Computed values

[HSE06+D3] LiScI4 (space group P2/m): theoretical E_g^dir = 2.614 eV
[DFT-r2SCAN] Ca3As2P (space group P-62m): atomic volume = 25.5 Å^3/atom
[DFT-PBEsol] HfRuTi2N2 (space group Pm): theoretical E_g = 0.00 eV
[DFT-PBEsol] Mo2Ge (space group I4/mmm): atomic volume = 14.8 Å^3/atom
[TM] MgZrCuAg (space group F-43m): ΔH_f = -0.09 eV/atom
[DFT-PBEsol] KMgAsCl6 (space group P312): static dielectric constant κ = 9.9
[DFT (LDA)] magnesium metastannate (MgSnO3) (space group R32): atomic volume = 11.0 Å^3/atom
[DFT-PBEsol] SrAg2Se2 (space group P-3m1): theoretical E_g^dir = 0.408 eV
[HSE06+D3(BJ)] TaBSe (space group R-3m): ΔH_f = -0.96 eV/atom
[SCAN] AgPt (space group P4/nmm), on the lattice of RuPt: theoretical E_g = 0.00 eV
[DFT-PBEsol] RbNaCa2AsSb (space group P4mm) (remark: doubtful): direction-averaged optical dielectric constant = 6.994, n_∞ (orientational average) = 2.645
[r²SCAN-L] K3Ag3P2 (space group R-3m): atomic volume = 26.5 Å^3/atom
[PET-OMat-S (machine-learned potential)] Hf2PbGeO8 (space group Cmm2): lowest zone-center optical phonon frequency (negative if imaginary) = 73.25 cm^-1, mean κ_lat (T = 300 K) = 8.823 W/m-K, average lattice thermal conductivity of the isotopically pure crystal at 300 K = 8.860 W/m-K
[vdW-DF2] Ag2Cu2InSn (space group I4mm), on the lattice of Pd2Cu2InSn: near-Fermi-level density of states (DOS, window half-width ≈ 0.2 eV) = 0.381 states/eV per atom
[r²SCAN+D3(BJ)] Se2S (space group C2) (remark: doubtful: two programs disagree under rev-vdW-DF2): lattice constant a = 7.330 Å, cell length b = 4.470 Å
[DFT-r2SCAN] V3TiC4 (space group Cmmm): near-Fermi-level density of states (DOS, window half-width ≈ 0.2 eV) = 0.504 states/eV per atom